Crystal & Space group & Case & Method & Remark & Result \\
\hline
surface reaction SiH$_2$I$_2$* → SiHI$_2$* + H* over PtSi(011), Si-terminated, axes b < a < c, with a preadsorbed F density of 5.1 per nm² & - & 1.58 nm² of surface per periodic cell & harmonic transition-state theory on r2SCAN+rVV10//rev-vdW-DF2 & the same calculation in rev-vdW-DF2 missed its lab check on clean surfaces' barriers & log10 of the reverse reaction rate per site in s⁻¹ at unit coverages and 300 °C 8.1 \\
diamond-cubic Ge & Fd-3m & N on Ge's site next to Sn on Ge's site, net spin 1 μB at charge 0 and 0 μB at charge -1 & DD-r2SCAN & such values missed their lab check & Franck–Condon relaxation energy in charge state -1 after a vertical transition from charge state 0 0.12 eV \\
hydroxylated β-Ga2O3(010), with 5.8 terminal OH and 5.8 bridging OH per nm² & - & Cl atom (in Cl3Zr; bonded to Zr; accepting an H bond from O) of the adsorbed product of the step O-H* + ZrCl4 → O-ZrCl3* + HCl, coverage 0.73 per nm² & HSE06 ΔSCF on r2SCAN+rVV10 geometries & not checked against measurements; the product may have lower forms & Cl 2p3/2 core-electron binding energy shift (ΔCEBE) relative to Cl bound to Zr in an isolated ZrCl$_4$ molecule -2.11 eV \\
H/Si(110) (H-capped everywhere but the reacting site) & - & band of the antisymmetric deformation of CH3 bonded to Si (2 modes per cell) at the reacting site after the step SiH3CH3(g) → SiH2CH3* + H* (at two bonded surface atoms (bare Ge and bare Ge)), cell covering 1.3 square nanometres & rev-vdW-DF2 & the product may have lower forms & intensity-weighted ⟨ν̃_harm⟩ 1402 1/cm \\
gaseous InH2(NHMe) & - & name: dihydrido(methylamido)indium & G0W0@ωB97X-D3(BJ)//ωB97X-D3(BJ) & not checked against measurements & E$_B$ of occupied level 8 (numbered from the HOMO, degenerate levels grouped) 21.1 eV; E$_B$ of occupied level 9 (numbered from the HOMO, degenerate levels grouped) 24.3 eV; E$_B$ of occupied level 10 (numbered from the HOMO, degenerate levels grouped) 26.6 eV \\
the gas-phase ligand exchange Mo(N(CH3)2)4 + Al(CH3)3 → Mo(N(CH3)2)3(CH3) + Al(N(CH3)2)(CH3)2 & - & - & PBE0-D3(BJ)//ωB97X-D3(BJ) & not checked against measurements; the saddle lies below the separated products & activation enthalpy ΔH‡ at 298 K for the singlet pathway from isolated reactants 2.4 kJ/mol \\
tetragonal Mo$_2$N (dimolybdenum nitride) & I4$_1$/amd & interstitial vanadium atom & r2SCAN & not checked against measurements; the host's order may not be its lowest; the perfect host can distort, which makes this less sure; the ideal crystal is unstable in this method & dissolution energy of V, referenced to bulk V 4.45 eV \\
the gas-phase protolysis TaBr5 + (CH3)2NNH2 → Ta(CH3N(CH3)NH)Br4 + HBr & - & - & ωB97X-D3(BJ) & - & first reactant's reacting Ta–Br bond length 2.46 angstrom; MBO(Ta–Br) for the reacting bond in the first reactant 1.15; first reactant's Hirshfeld charge on tantalum 0.48 e; length of the reacting H–N bond in the second reactant 1.01 angstrom; MBO(H–N) for the reacting bond in the second reactant 0.99 \\
an extra Rh atom in amorphous Y2Si2O7 & - & charge +3, Fermi level at mid-gap, mean over cells' lowest sites & r2SCAN+rVV10 on r2SCAN geometries & not checked against measurements; a learned potential made the glass & dissolution energy relative to bulk Rh 4.31 eV; solution energy (atomic Rh reference) -1.48 eV \\
hydroxylated wurtzite ZnO(0001) (5.6 bridging OH/nm²) & - & Hf atom (bonded to 4 Cl, and to O of the surface) of intact adsorbed HfCl4, adsorbate coverage of 0.92 per nm² & PBEsol ΔSCF on r2SCAN+rVV10 geometries & not checked against measurements; the slab has an unscreened polarization field; a bond of the surface opens; less sure, as electrons probably drifted into a level that the hole pulls down; less sure for a transition metal in a compound & Hf 4f7/2 binding energy shift relative to Hf bonded to 4 Cl in gas-phase HfCl$_4$ -4.07 eV \\
amorphous In-Ga-Zn oxide (In:Ga:Zn = 1:4:1) & - & metal atom (of those within 4 Å) whose 1s level changes most at an O vacancy (charge +2) & LAK on r2SCAN geometries & such values missed their lab check; a learned potential made the glass; most sites include a lasting rearrangement of the glass & site-averaged magnitude of the ⁶⁷Zn NMR quadrupolar coupling C_Q (8 such Zn sites) 35.0 MHz; minimum magnitude of the ⁶⁷Zn quadrupolar coupling constant C_Q over 8 sites where that atom is Zn 11.2 MHz; largest absolute ⁶⁷Zn quadrupole coupling constant C_Q among 8 sites occupied by Zn 51.5 MHz; standard deviation (1σ) of the magnitude of the ⁶⁷Zn quadrupolar coupling constant C_Q over 8 Zn sites 14.6 MHz; absolute ⁷¹Ga C_Q (mean of 21 sites where that metal is Ga) 24.8 MHz; lower end of the range of unsigned ⁷¹Ga quadrupole couplings C_Q at 21 such gallium sites 5.3 MHz \\
tetragonal PTO & P4mm & Ru at the Pb position, atoms exchanged with reservoirs of the pure elements & HSE06 & a hybrid suits this metal reservoir poorly; not checked against measurements & stable charge state q at midgap E$_F$ 1 e \\